Simulation summary

Formula; Symmetry; Method; Remark; Alloy formation enthalpy from the Cm parent compounds MoPt2Se5Te and MoPt2S5Te [meV/atom]
MoPt2Se2S3Te; P1, no. 1; DFT (LDA); doubtful: it includes the strain energy of another functional's geometry; -1.489